| formula | case | theory | remark | W–O distance (attacked atom to leaving atom) [Å] | distance from the molecule-derived Cl to the attacked W site [Å] | distance between the Cl of the molecule and the transferred H [Å] | distance between the leaving-group oxygen and the transferring hydrogen [Å] |
|---|---|---|---|---|---|---|---|
| vitreous WO₃ | reaction W-O + HCl → W-Cl + H-O of one molecule with one W-O bond, product of attack on a representative 1.93 Å W–O bond, attacked W initially coordinated by 6 O, leaving O by 2 W at 109° to that bond | r2SCAN+rVV10 | a learned potential made the glass; its cells are open ones, with large voids; the attacked bond doesn't fully break | 2.10 | 2.36 | 2.49 | 0.98 |